formula & system & functional & remark & energy relative to AcB CaB stacking [meV per unit cell] & distance from the top atomic plane of the lower layer to the bottom atomic plane of the upper layer [angstrom] \\
\hline
bilayer of BiTeI (Te-Bi-I from the bottom) on BiTeI (I-Bi-Te from the bottom) midway between AcB CaB and AcB AbC stacking & stacking listed bottom to top, anions in uppercase & r2SCAN+rVV10 & not checked against measurements & 25.47 & 3.377 \\